Computed values

At the PET-MAD-S 1.6 (machine-learned potential) level, In3Rh2Ru (P4/mmm, no. 123) shows a volume of 16.5 Å³/atom. According to GGA-PBEsol, Pd5Bi (Cmme) (+1.5% uniaxial strain along [100]) has a volume of 16.0 Å³/atom. At the HSE06+D3(BJ) level, C10H2Cl2O2S2 (P21/c) (at 2 GPa) shows a calculated band gap of 1.24 eV. At the GGA-PBEsol level, MnPt4CoNi3 (Imm2) shows a calculated band gap of 0.00 eV.